{"formula": "intermetallic Mn3Pd4Ga", "sg": "I4/mmm", "xc": "r2SCAN", "Mn 3d partial density of states at the Fermi level per eV per Mn atom": 0.24, "Pd 4d partial density of states at the Fermi level per eV per Pd atom": 0.12, "Ga 4s partial density of states at the Fermi level per eV per Ga atom": 0.066, "Ga 4p partial density of states at the Fermi level per eV per Ga atom": 0.43}
{"formula": "intermetallic Mg5Zn12Al2", "sg": "C2/m", "xc": "r2SCAN", "Zn 3d partial density of states at the Fermi level per eV per Zn atom": 0.008, "Al 3p partial density of states at the Fermi level per eV per Al atom": 0.35}
{"formula": "intermetallic Pd9AuZn2", "sg": "P4/mmm", "xc": "r2SCAN", "DOS at E_F [per eV per atom]": 0.93}
{"formula": "Ag2MgAsSe4", "sg": "I-4", "xc": "r²SCAN+rVV10", "450 nm reflectance [%]": 29, "550 nm reflectance [%]": 25, "633 nm reflectance [%]": 31, "650 nm reflectance [%]": 31}
{"formula": "PtGeO4", "sg": "C2/m", "xc": "r²SCAN+rVV10", "electron occupation of the 5d subshell per platinum atom": 7.6, "VBM-referenced center of mass of the occupied Pt 5d partial DOS [eV]": -3.52, "electron occupation of the 4s subshell per germanium atom": 0.7, "VBM-referenced center of mass of the occupied Ge 4s partial DOS [eV]": -7.65, "electron occupation of the 4p subshell per germanium atom": 0.9, "VBM-referenced center of mass of the occupied Ge 4p partial DOS [eV]": -5.15}
{"formula": "RbSiH3", "sg": "P21/m", "xc": "r²SCAN shifted to the HSE06 gap", "589 nm refractive index for polarization 40° off the c-axis": 1.93, "principal refractive index at 589 nm (21° from a)": 1.99, "n (E ∥ b, λ = 589 nm)": 2.02}
{"formula": "Gd2H4Se", "sg": "R-3m", "xc": "r2SCAN", "basal-plane hole effective mass [m0]": 0.18, "m_h* along c [m0]": 3.3}
{"formula": "K2TlZn2F7 (potassium thallium zinc fluoride)", "sg": "I4/mmm", "xc": "r2SCAN", "E_form [eV/atom]": -2.65}